DFT results

Hf$_3$Ni$_4$As$_4$ (space group Pm) / r2SCAN meta-GGA / unscreened plasma frequency 1.02 eV / √⟨v_F²⟩ 2.24 ×10⁵ m/s / ρ$_{0λ}$ product 114 ×10⁻¹⁶ Ω m² / minimum plasma frequency 0.74 eV / maximum Drude plasma frequency 1.23 eV / ρ$_{0λ}$ along the best axis 76.4 ×10⁻¹⁶ Ω m²
YFe$_4$Si$_2$ (space group Pnnm) / r2SCAN meta-GGA / unscreened plasma frequency 3.14 eV / √⟨v_F²⟩ 3.65 ×10⁵ m/s / ρ$_{0λ}$ product 20.1 ×10⁻¹⁶ Ω m² / minimum plasma frequency 2.77 eV / maximum Drude plasma frequency 3.42 eV / ρ$_{0λ}$ along the best axis 18.4 ×10⁻¹⁶ Ω m²
Mg$_3$Co$_2$P$_2$ (space group Cmcm) / r2SCAN meta-GGA / unscreened plasma frequency 4.10 eV / √⟨v_F²⟩ 5.56 ×10⁵ m/s / ρ$_{0λ}$ product 17.6 ×10⁻¹⁶ Ω m² / minimum plasma frequency 1.87 eV / maximum Drude plasma frequency 6.48 eV / ρ$_{0λ}$ along the best axis 7.58 ×10⁻¹⁶ Ω m²
Ba$_3$Pd$_3$Au$_2$ (space group Cmcm) / r2SCAN meta-GGA / unscreened plasma frequency 2.29 eV / √⟨v_F²⟩ 3.58 ×10⁵ m/s / ρ$_{0λ}$ product 35.8 ×10⁻¹⁶ Ω m² / minimum plasma frequency 1.77 eV / maximum Drude plasma frequency 2.91 eV / ρ$_{0λ}$ along the best axis 23.5 ×10⁻¹⁶ Ω m²